[PBEsol] ordered Ge0.5Si0.5O2 in Pc: calculated smallest direct gap = 4.626 eV
[PBE0@PBE] rock salt magnesium telluride: calculated band gap = 1.72 eV [experimental value: MgTe (phase not stated): band gap = 3.5 eV (approximate)]